Calculated properties

formula; space group; case; theory; result
tetragonal La1 Mn1 Zn2; #123; -0.75% biaxial strain in the (001) plane; DFT (PBEsol); "lattice constant a 3.184 Å; lattice constant c 7.196 Å; density 7.390 g/cm³; mean distance to the nearest neighbour 2.754 Å; shortest distance from Zn to its first shell of neighbours 2.611 Å; longest distance from Zn to its first shell of neighbours 2.646 Å"
NbMoO4; C2/m; -; r2SCAN meta-GGA; formation energy -2.38 eV per atom